First-principles data

Calculations on Rb<sub>2</sub>Ag<sub>2</sub>HfS<sub>4</sub> (No. 21) with PBEsol yield a transverse speed of sound in a polycrystal of 1.651 km/s and an elastic Debye temperature of 184.2 K. With MACE-MPA-0 (machine-learned potential), we obtain for TiAlN<sub>2</sub> (No. 8) a transverse speed of sound in a polycrystal of 4.433 km/s and an elastic Debye temperature of 672.7 K. With MACE-MPA-0 (machine-learned potential), we obtain for LaSnO<sub>2</sub>Br (No. 42) a transverse speed of sound in a polycrystal of 2.233 km/s and an elastic Debye temperature of 270.2 K. With r2SCAN, we obtain for TaIr (Cmcm) a transverse speed of sound in a polycrystal of 2.341 km/s and an elastic Debye temperature of 307.7 K. Calculations on Ag<sub>2</sub>Li<sub>2</sub>TiS<sub>4</sub> (No. 39) with PET-OMat-S (machine-learned potential) yield a transverse speed of sound in a polycrystal of 2.059 km/s and an elastic Debye temperature of 246.0 K. With PET-MAD-S 1.6 (machine-learned potential), we obtain for Sc<sub>3</sub>RhGaAl<sub>2</sub>SnGe (No. 44) a transverse speed of sound in a polycrystal of 3.233 km/s and an elastic Debye temperature of 404.4 K. With PBEsol, we obtain for AgAlTe<sub>2</sub> (No. 33) a transverse speed of sound in a polycrystal of 1.780 km/s and an elastic Debye temperature of 191.8 K. With r2SCAN, we obtain for MnFe<sub>2</sub>PdCo<sub>2</sub> (No. 99) a transverse speed of sound in a polycrystal of 3.127 km/s and an elastic Debye temperature of 447.0 K. When NbO2 (tetragonal, I41/a) is measured, the transverse speed of sound is 4.069 km/s (298 K, Hill average from single-crystal constants, ultrasonic pulse) and the Debye temperature is 597.1 K (298 K, from elastic constants, Hill average from single-crystal constants, ultrasonic pulse). Calculations on NbO<sub>2</sub> (No. 141) with PBEsol yield a transverse speed of sound in a polycrystal of 4.173 km/s and an elastic Debye temperature of 610.8 K. Calculations on Mn<sub>7</sub>CuO<sub>8</sub> (No. 123) with PBEsol (remark: not the ground state) yield a transverse speed of sound in a polycrystal of 2.273 km/s and an elastic Debye temperature of 352.1 K. Calculations on Ag<sub>2</sub>ZnSnS<sub>4</sub> (No. 39) with MACE-MPA-0 (machine-learned potential) yield a transverse speed of sound in a polycrystal of 1.761 km/s and an elastic Debye temperature of 205.8 K. Calculations on Rh<sub>4</sub>Fe (No. 166) with PBEsol yield a transverse speed of sound in a polycrystal of 3.581 km/s and an elastic Debye temperature of 502.1 K.